{"compound": "reaction SiH4* + Cl* → SiH3* + HCl* on Si-terminated MnP-type RhSi(011) (axes b < a < c) precovered with 8.8 Cl per nm²", "system": "1.58 nm² surface supercell", "method": "RPBE//rev-vdW-DF2", "remark": "DFT didn't follow the whole path", "reaction barrier referenced to the separately adsorbed reactants [eV]": 1.59, "reverse reaction barrier with respect to separately adsorbed products [eV]": 1.43}